{"formula": "Ta3Ni", "sg": "Pm-3n", "case": "Au incorporated on the Ni sublattice (Au_Ni), sublattice concentration 1/8", "xc": "optPBE-vdW", "energy of substitution [eV]": 0.20}
{"formula": "La2Cu2O5", "sg": "Pbam", "case": "In incorporated on the Cu sublattice (In_Cu), sublattice concentration 1/8", "xc": "DFT-HSE06", "remark": "doubtful: it includes the strain energy of another functional's geometry", "energy of substitution [eV]": -1.14}